Calculated properties

| Formula | System | Theory | Remark | Dissociation energy at 0 K [eV] |
|---|---|---|---|---|
| gas-phase dissociation AsH(NEtMe)2 → AsH(NEtMe) + NEtMe | - | CCSD(T)//ωB97X-D3(BJ) | not checked against measurements | 2.36 |
| gas-phase dissociation Cu(nacnac)(C2H4) → Cu(nacnac) + C2H4 | nacnac: N,N'-dimethyl-2,4-pentanediiminato | ωB97M-V//ωB97X-D3(BJ) | not checked against measurements | 1.28 |
| gas-phase dissociation V(O)Et3 → VEt3 + O | - | B2GP-PLYP-D3(BJ)//ωB97X-D3(BJ) | not checked against measurements | 7.30 |
| gas-phase dissociation AlCl2(NEt2) → AlCl(NEt2) + Cl | - | CCSD(T)//ωB97X-D3(BJ) | not checked against measurements | 5.12 |
| the gas-phase dissociation MnH(CO)4 → Mn(CO)4 + H | - | CCSD(T)//ωB97X-D3(BJ) | not checked against measurements; some of this molecule's thresholds have a large triples correction; a ground state's spin is unsure | 2.99 |
| gas-phase dissociation Si(OMe)3(dmp) → Si(OMe)3 + dmp | dmp: 3-dimethylaminopropyl | B2GP-PLYP-D3(BJ)//ωB97X-D3(BJ) | not checked against measurements | 3.96 |
| vapor-phase TiCl$_4$(CO) splitting into neutral TiCl$_4$ and CO fragments | - | CCSD(T)//ωB97X-D3(BJ) | not checked against measurements; some of this molecule's thresholds have a large triples correction | -0.01 |
| gas-phase dissociation MoCpH(CO) → MoCp(CO) + H | - | CCSD(T)//ωB97X-D3(BJ) | not checked against measurements; some of this molecule's thresholds have a large triples correction; a ground state's spin is unsure | 2.78 |
| gas-phase dissociation As(OH)(OiPr)2 → As(OiPr)2 + OH | - | ωB97M-V//ωB97X-D3(BJ) | not checked against measurements | 3.89 |
| gas-phase dissociation Rh(iPr-amd)(C2H4) → Rh(iPr-amd) + C2H4 | iPr-amd: N,N'-diisopropylacetamidinato | r²SCAN-D4//ωB97X-D3(BJ) | not checked against measurements; a ground state's spin is unsure | 2.17 |
| the gas-phase dissociation HfF4(NCMe) → HfF4 + MeCN | NCMe: acetonitrile | CCSD(T)//ωB97X-D3(BJ) | not checked against measurements | 0.82 |
| the gas-phase dissociation Te(NEt2)(OH) → Te(OH) + NEt2 | - | PBE0-D3(BJ)//ωB97X-D3(BJ) | not checked against measurements | 1.89 |
| gas-phase dissociation Pt(CO)3(NMe3) → Pt(CO)3 + NMe3 | - | r²SCAN-D4//ωB97X-D3(BJ) | not checked against measurements | 0.52 |
| gas-phase dissociation Mg(tBu)2 → Mg(tBu) + tBu | - | ωB97M-V//ωB97X-D3(BJ) | not checked against measurements | 1.96 |
| CrOCl$_4$ → CrCl$_4$ + O (gas phase) | - | CCSD(T)//ωB97X-D3(BJ) | not checked against measurements; some of this molecule's thresholds have a large triples correction | 2.34 |
| gas-phase dissociation LaCp2Br → LaCpBr + Cp | - | B2GP-PLYP-D3(BJ)//ωB97X-D3(BJ) | not checked against measurements | 4.60 |
| gas-phase dissociation Pt(OH)(acac) → Pt(acac) + OH | acac: acetylacetonato | B2GP-PLYP-D3(BJ)//ωB97X-D3(BJ) | not checked against measurements | 3.61 |
| gas-phase dissociation Pt(OH)(Me-amd) → Pt(Me-amd) + OH | Me-amd: N,N'-dimethylacetamidinato | ωB97M-V//ωB97X-D3(BJ) | not checked against measurements | 4.10 |
| NbCl$_4$(NCO) → NbCl$_3$(NCO) + Cl (gas phase) | - | CCSD(T)//ωB97X-D3(BJ) | not checked against measurements; some of this molecule's thresholds have a large triples correction | 3.01 |
| gas-phase dissociation InCl3(OMe2) → InCl2(OMe2) + Cl | - | CCSD(T)//ωB97X-D3(BJ) | not checked against measurements | 3.99 |
| Pt(CO)$_2$(thf) → Pt(CO)$_2$ + thf in the gas phase | thf: tetrahydrofuran | ωB97M-V//ωB97X-D3(BJ) | not checked against measurements | 0.28 |
| gas-phase dissociation Mg(OH)(acac) → Mg(OH) + acac | acac: acetylacetonato | PBE0-D3(BJ)//ωB97X-D3(BJ) | not checked against measurements | 5.01 |
| gas-phase dissociation CoCp(py) → CoCp + pyridine | py: pyridine | r²SCAN-D4//ωB97X-D3(BJ) | not checked against measurements | 1.82 |
| the gas-phase dissociation BBr3(py) → BBr3 + pyridine | py: pyridine | CCSD(T)//ωB97X-D3(BJ) | not checked against measurements | 1.29 |